Computed values

[rSCAN] AuGaSe2 in R-3m, on the lattice of AuAlSe2: theoretical electronic band gap = 0.3 eV
[HSE06] Co2Ge2Sr in Fmmm: volume = 17 A^3/atom
[r²SCAN+D3(BJ)] MgIn2Se4 in I422: volume = 26 A^3/atom
[HSE06] Br2ClCs4F4I in Amm2: theoretical E_g^dir = 3.787 eV
[Stillinger-Weber (force field)] Hg5Se3Te2 in Imm2: compression modulus = 47 GPa
[r2SCAN] Ca2NSbZn in P4/mmm (remark: without LO-TO splitting): highest phonon wavenumber at q = 0 (without LO–TO splitting) = 496 cm^-1
[r²SCAN+SOC] SnV2 in I4/mmm, 9 GPa: density of states N(E) averaged over approximately E_F ± 0.2 eV = 0.617 states/eV per atom, average Fermi velocity = 3.415 10⁵ m/s
[PBEsol] In2STe in Pmn21: transverse elastic wave velocity in the polycrystal = 1.711 km s⁻¹, Debye temperature from elastic constants = 187.5 K